Simulation summary

HfMoN2 [P-6m2], (11-20) surface, 4.4 Å film by PBE => average nearest-neighbor distance ⟨dNN⟩ 2.113 Å, film thickness t from the outermost nuclear positions 2.981 Å, shortest interatomic distance 2.074 Å
Ta₃CN₂(010) surface [Amm2], 13.8 Å thick layer by PBE => average nearest-neighbor distance ⟨dNN⟩ 2.067 Å, film thickness t from the outermost nuclear positions 12.87 Å, shortest interatomic distance 1.977 Å